Fe₅Co₆Ge (No. 71) by DFT-r2SCAN → density 8.463 g/cm³, mean distance to the nearest neighbour 2.446 Å, lattice constant a 4.026 Å, lattice constant b 5.689 Å, lattice constant c 12.09 Å, mean distance from Fe to its 8 nearest neighbours 2.461 Å
OsTlOCl₄ (No. 12), two-dimensional (2D) nanosheet, 1 monolayer by DFT-HSE06 (remark: doubtful) → work function 7.0 eV
Ag₄SiGeTe₆ (No. 8) by SevenNet-0 (machine-learned potential) → transverse speed of sound in a polycrystal 1.152 km/s, elastic Debye temperature 122.6 K
Mg₂NiAg (No. 123) by PET-OMat-S (machine-learned potential) → shear modulus (Hill average) 28.37 GPa, Young's modulus (Hill average) 75.44 GPa, elastic constant C11 95.84 GPa, elastic constant C12 62.00 GPa, elastic constant C13 67.34 GPa, elastic constant C33 80.38 GPa
PdAgF₄ (No. 15), oxygen substitutional on fluorine (2-fold site), 1-in-16 replacement by DFT (LDA) (remark: doubtful: it includes the strain energy of another functional's geometry) → substitution energy 1.2 eV
(112̄0)-oriented SrLaTeSe surface (No. 160), d_slab = 4.4 Å by DFT-HSE06 → density of states within about 0.2 eV of the Fermi level 0.678 states/eV per atom
(100)-oriented Cu₅Al₂Si surface (No. 139), d_slab = 3.8 Å by DFT-HSE06 → density of states within about 0.2 eV of the Fermi level 0.381 states/eV per atom
Ru₃NiAl₆ (No. 38), neutral vacancy on the ruthenium sublattice (next to 9 Al, 1 Ni and 4 Ru), vs. pure elements, 30 atoms/cell by r²SCAN-L (remark: doubtful: it includes the strain energy of another functional's geometry) → formation energy 1.9 eV
Ta4V3 (P6/mmm), neutral Ta vacancy (14-fold site), 28-atom cell by r²SCAN+SOC → density of states within about 0.4 eV of the Fermi level 1.030 states/eV per atom
Cu₃AsTe₄ (No. 31) by DFT-PBEsol → lowest optical phonon at the zone centre (negative if imaginary) 35.94 cm⁻¹
WPt₆Ag (No. 123), neutral vacancy on the tungsten sublattice, 32-atom simulation cell by LAK → density of states within about 0.4 eV of the Fermi level 0.766 states/eV per atom
ZrWGe (Pnma), (001) surface, 12.4 Å film by SevenNet-0 (machine-learned potential) → surface energy 1.9 J/m²
Ba₂ZnNAs (No. 11), aluminum substitutional on zinc, 1-in-8 replacement by DFT-r2SCAN (remark: doubtful) → net spin moment of the cell 0.245 μB, largest spin moment on one atom 0.006 μB
Zr₅CuSb₃ (No. 193), neutral antisite antimony on the copper sublattice, 36-atom simulation cell by DFT-PBEsol → density of states within about 0.4 eV of the Fermi level 0.543 states/eV per atom
Zn₃RuOs₂F₁₈ (No. 143) by DFT-PBEsol → density 5.423 g/cm³, mean distance to the nearest neighbour 1.915 Å, lattice constant a 5.166 Å, lattice constant c 13.51 Å, mean distance from Os to its 6 nearest neighbours 1.927 Å, mean distance from Ru to its 6 nearest neighbours 1.954 Å
MgCu₂SiS₂Se₂ (No. 42) by DFT-PBEsol → volume 20 Å³ per atom
LiTaO₃ (lithium tantalate) (No. 63), tin substitutional on tantalum, 1-in-6 replacement by WC → net spin moment of the cell 1 μB, largest spin moment on one atom 0.366 μB
In₃SbTe₆ (No. 11), selenium substitutional on tellurium (site 1 of 6), 1-in-24 replacement by HSE06+D3(BJ) → computed widest gap near the Fermi level 0.395 eV, computed gap between filled and empty levels 0.395 eV
(100)-oriented GaBiO₄ surface (No. 65), d_slab = 9.9 Å by MACE-MPA-0 (machine-learned potential) → surface energy 1.1 J/m²
MnCo₂Al₃ (No. 123), neutral antisite manganese on the cobalt sublattice, vs. pure elements, 24 atoms/cell by DFT-PBEsol → formation energy 1.0 eV
Y6P5As (C2/m), (010) surface, 11.9 Å film by PET-OMAD-S (machine-learned potential) → surface energy 1.6 J/m²
K₃TcC₄N₄O₂ (No. 2), neutral vacancy on the potassium sublattice (6-fold site), vs. pure elements, 28 atoms/cell by MACE-MPA-0 (machine-learned potential) → formation energy 3.7 eV
(110)-oriented Mg₃Pd₂In surface (No. 123), d_slab = 4.4 Å by vdW-DF3-opt1 → computed band gap 0.0 eV
RhIrAl₄ (No. 123), nickel substitutional on rhodium, 1-in-4 replacement by DFT-r2SCAN → lattice constant a 4.247 Å, lattice constant c 5.531 Å, mean distance from the doped site to its 10 nearest neighbours 2.554 Å, change in volume per atom -0.976 %